A (100) slab of orthorhombic PtIrGeSi in Pmn21 (7.2 Å film) was studied in vdW-DF2 (remark: doubtful: it includes the strain energy of another functional's geometry), where its surface energy σ equals 1.22 J/m^2.
Within r²SCAN, hexagonal Ta-Cr compound TaCr2 in P63/mmc is found to have an electronic DOS in a window of about ±0.4 eV centered on the Fermi energy of 0.832 states/eV per atom.
Within PBE+D3(BJ), a nanosheet of trigonal ZrPI in P3m1 (4 layers) is found to have a ⟨dNN⟩ of 2.695 Å, a vertical distance between the top and bottom atoms of 22.20 Å and a mean spacing of neighbouring layers of 6.299 Å.
Within RPBE+D3, Ge substituting for P in Al3PAs2 in Imm2 (1 in 5) (remark: doubtful: it includes the strain energy of another functional's geometry) is found to have a substitution energy of 2.27 eV.
Within GGA-PBE, orthorhombic rubidium sulfide (Rb2S3) in Cmc21 is found to have a computed Eg^dir of 1.490 eV.
A neutral W-site vacancy in hexagonal tantalum tungsten sulfide (TaWS4) in P-6m2 (24-atom cell) was studied in PBE+D3(BJ), where its average outward movement of the atoms coordinating the defect site equals 0.036 Å and its maximum host-atom displacement equals 0.083 Å.
A (001) slab of orthorhombic W-Mo compound W2Mo in Fmmm (13.5 Å film) was studied in GGA-PBE, where its surface energy σ equals 3.17 J/m^2.
Within HSE, Sb substituting for Se (site 1 of 3) in triclinic Sn4S5Se3 in P1 (1 in 6) (remark: doubtful) is found to have a total spin magnetic moment of the cell of 0.000 μ_B and a maximum spin magnetic moment on a single atom of 0.000 μ_B.
monoclinic Al2PAs in Cm was studied in GGA-PBEsol, where its computed VBM–CBM gap equals 1.26 eV.
Within PET-MAD-S 1.6 (machine-learned potential), orthorhombic ScNaKCsF6 in Pmmm is found to have an average volume per atom of 16.2 A^3/atom.
A (110) slab of monoclinic Pb6S3SeTe2 in P2/m (7.6 Å film) was studied in GGA-PBE, where its surface energy σ equals 0.27 J/m^2.
TaNbP2 in Pc was studied in PET-MAD-S 1.6 (machine-learned potential), where its heat of formation equals -1.06 eV atom⁻¹.
A sheet of ZrSn2Se6 in C2/m (1 layer) was studied in HSE03, where its computed Eg^dir equals 1.326 eV.
A nanosheet of CdI2-type FeBr2 (2 layers) was studied in rVV10, where its E_vac − EF equals 5.45 eV.
Ti substituting for In (next to 2 As and 2 P) in monoclinic Ga4In2PAs5 in Pm (1 in 4) was studied in GGA-PBEsol, where its total spin magnetic moment of the cell equals 0.926 μ_B and its maximum spin magnetic moment on a single atom equals 0.588 μ_B.
tetragonal hafnium zirconium titanium oxide (Hf2ZrTiO8) in I-4 was studied in MACE-MPA-0 (machine-learned potential), where its average volume per atom equals 11.2 A^3/atom.
Within SevenNet-0+D3(BJ) (machine-learned potential), a (11-20) slab of rhombohedral LaNaOSe in R3m (8.0 Å film) is found to have a surface energy σ of 0.69 J/m^2.
Within r²SCAN, a (11-20) slab of trigonal ZnCd2STe2 in P3m1 (8.6 Å film) is found to have an IP of 5.64 eV.
Within r²SCAN+SOC, a (110) slab of tetragonal scandium indium nitride (ScInN2) in P4/mmm (11.5 Å film) is found to have an IP of 3.93 eV.
Cl substituting for S in trigonal Pb3S2Se in P-3m1 (1 in 8) was studied in optB86b-vdW (remark: doubtful: it includes the strain energy of another functional's geometry), where its substitution energy equals -0.14 eV.
The (11-20) surface of FeCoNi in P3m1 (4.9 Å film) was studied in r²SCAN (remark: doubtful: it includes the strain energy of another functional's geometry), where its surface energy σ equals 2.39 J/m^2.
A neutral S vacancy in lautite (CuAsS) in Pnma (24-atom cell) was studied in r²SCAN, where its electronic DOS in a window of about ±0.4 eV centered on the Fermi energy equals 0.077 states/eV per atom.
S substituting for N (next to 1 Ge and 2 Si) in monoclinic GeSiN2O in Cm (8.33% S) was studied in DFT-LDA, where its total spin magnetic moment of the cell equals 0.926 μ_B and its maximum spin magnetic moment on a single atom equals 0.270 μ_B.
rhombohedral Ge2SiC in R3m was studied in PBE+D3(BJ), where its electronic DOS in a window of about ±0.2 eV centered on the Fermi energy equals 0.139 states/eV per atom.